Calculated properties

crystal	symmetry	functional	result
monoclinic Ti₃Ni₂Si₃Ge	No. 8	DFT-PBEsol	energy of formation -0.7 eV/atom
cubic Pt₃Si	No. 221	hybrid DFT (HSE06)	volume 14 Å³/atom
C6H6In2F2O4	P-1	r²SCAN+D4	lowest optical phonon at the zone centre (negative if imaginary) 61.37 cm⁻¹; mean electronic relative permittivity 3.077; long-wavelength refractive index (mean over directions) 1.754
IrAsTe	Pmn21	vdW-DF2	lowest optical phonon at the zone centre (negative if imaginary) 83.41 cm⁻¹